Computed values

Within PBEsol, LaLuF6 (space group P2/m) is found to have a shear modulus (Hill average) of 33.78 GPa, a Young's modulus (Hill average) of 88.29 GPa, a Poisson's ratio (Hill average) of 0.307, a longitudinal speed of sound in a polycrystal of 4.612 km/s, a transverse speed of sound in a polycrystal of 2.434 km/s and an elastic Debye temperature of 324.4 K.